Calculated properties

Compound  Space group  System  Method  Remark  Highest zone-center phonon frequency [cm⁻¹]
rhombohedral NiPt  R-3m  +0.5% (11-20) biaxial strain  SevenNet-l3i5 (machine-learned potential)  without LO-TO splitting  261
orthorhombic Cu2O4Sr  Pmna  -  r2SCAN  without LO-TO splitting  692
rhombohedral Al6GaN3P4  R3m  -  PET-MAD-S 1.6 (machine-learned potential)  without LO-TO splitting  727
trigonal Rh3SbZn2  P-3m1  uniaxially strained by +3% along [11-20], zero transverse strain  r2SCAN  without LO-TO splitting  196
triclinic ordered Zn1.5Hg0.5WO4  P1  -1.2% [001] uniaxial strain  PBEsol  without LO-TO splitting  898
trigonal As2Cu2PbSr  P-3m1  -  HSE06  without LO-TO splitting  195
cubic P4Pb3  P-43m  -  LDA  without LO-TO splitting  276
monoclinic ordered Ga0.5Al0.5Sb  P21/m  -  LDA  without LO-TO splitting  328
rhombohedral Ag4Sb2Sr  R-3m  +2% [11-20] uniaxial strain  r2SCAN  without LO-TO splitting  137
tetragonal AsCu2GaSe4  I-42m  -  r2SCAN  without LO-TO splitting  229
orthorhombic Ba2F6Pb  Immm  (010) in-plane biaxial strain of +1.6%, no out-of-plane cell relaxation  r2SCAN  without LO-TO splitting  300
monoclinic ordered In0.75Ga0.25Se0.75S0.25  Cm  -  HSE06+D3(BJ)  without LO-TO splitting  298